DFT results

formula	system	method	remark	free-surface segregation energy from an interstitial site in bulk Al3Sc (negative if bound) (solute on the TiN fracture surface) [eV]
C interstitial at the coincidence-lattice interface between Al3Sc(111) and N-terminated TiN(111)	one solute per 0.87 nm² of interface, lattice-matched at 1:4 surface cells with a 0° twist, mismatch strain of -3.4% and -3.4% taken up by TiN	r2SCAN meta-GGA	not checked against measurements; an idealized interface, with no sites tried inside the TiN; the conductor would break within itself first	-0.88